Simulation summary

formula & symmetry & system & method & remark & result \\
\hline
SnPd$_{2}$Cu & Fm$\bar{3}$m & - & r2SCAN meta-GGA & - & lowest ω$_{opt}$(Γ) (< 0 if imaginary) 123.2 cm-1 \\
Al$_{3}$PtRhRu & Amm2 & (001)-plane biaxial strain: +3% & PET-OMAD-S (machine-learned potential) & - & lowest ω$_{opt}$(Γ) (< 0 if imaginary) 105.7 cm-1 \\
MoHfTi$_{2}$C$_{4}$ & P2/m & - & PET-MAD-S 1.6 (machine-learned potential) & - & lowest ω$_{opt}$(Γ) (< 0 if imaginary) 63.36 cm-1 \\
TaNbCSn & P-3m1 & - & GGA-PBEsol & - & lowest ω$_{opt}$(Γ) (< 0 if imaginary) 64.83 cm-1; phonon-limited in-plane resistivity ρ$_{ab}$ at room temperature 11.97 micro-ohm cm; 300 K lattice-scattering resistivity along c 27.27 micro-ohm cm; λ$_{e}$-ph 0.408; mean free path of electrons at room temperature 7.916 nm \\
LaScGe2 & Amm2 & - & GGA-PBEsol & - & lowest ω$_{opt}$(Γ) (< 0 if imaginary) 111.0 cm-1; λ$_{e}$-ph 0.443; mean free path of electrons at room temperature 3.609 nm \\
Ga$_{2}$Cu$_{2}$STe$_{3}$ & C2 & - & GGA-PBEsol & - & lowest ω$_{opt}$(Γ) (< 0 if imaginary) 59.58 cm-1 \\
CaSnS2 & P4/mmm & - & GGA-PBEsol & - & lowest ω$_{opt}$(Γ) (< 0 if imaginary) 52.96 cm-1 \\
AlHg$_{2}$LiSe$_{4}$ & I$\bar{4}$ & (110) biaxial strain, ε$_{∥}$ = +3%, ε$_{⊥}$ = 0 & r2SCAN meta-GGA & - & lowest ω$_{opt}$(Γ) (< 0 if imaginary) 27.72 cm-1 \\
Al$_{3}$PtLa$_{2}$ & R$\bar{3}$m & pressure: 1 GPa & GGA-PBEsol & - & lowest ω$_{opt}$(Γ) (< 0 if imaginary) 84.86 cm-1 \\
MnFe2Ni & I4/mmm & +2% biaxial strain in the (001) plane & PET-OMat-S (machine-learned potential) & - & lowest ω$_{opt}$(Γ) (< 0 if imaginary) 194.9 cm-1 \\
BiSbIn$_{2}$O$_{6}$ & Pmn2$_{1}$ & uniaxially strained by -1% along [001] & r2SCAN meta-GGA & - & lowest ω$_{opt}$(Γ) (< 0 if imaginary) 75.68 cm-1; direction-averaged optical dielectric constant 5.529; orientationally averaged refractive index in the long-wavelength limit 2.351 \\
AlScN$_{2}$ & P4/mmm & (001)-plane biaxial strain: +1.6% & N12 & - & lowest ω$_{opt}$(Γ) (< 0 if imaginary) 114.8 cm-1 \\
BeCd$_{4}$Te$_{5}$ & R3m & under uniaxial strain of +2% in the [0001] direction, other dimensions fixed & r2SCAN meta-GGA & - & lowest ω$_{opt}$(Γ) (< 0 if imaginary) 22.79 cm-1 \\
SrHSBr & P63mc & - & GGA-PBEsol & doubtful: it relaxed to a cell whose proportions differ from the given one's by over 8% & lowest ω$_{opt}$(Γ) (< 0 if imaginary) 29.22 cm-1 \\
CuAlRu$_{2}$ & R$\bar{3}$m & - & r2SCAN meta-GGA & - & lowest ω$_{opt}$(Γ) (< 0 if imaginary) 79.87 cm-1 \\
Cu$_{2}$IrTa & I4/mmm & - & GGA-PBEsol & - & lowest ω$_{opt}$(Γ) (< 0 if imaginary) 132.7 cm-1; phonon-limited in-plane resistivity ρ$_{ab}$ at room temperature 22.82 micro-ohm cm; 300 K lattice-scattering resistivity along c 55.50 micro-ohm cm; λ$_{e}$-ph 0.698; mean free path of electrons at room temperature 5.485 nm \\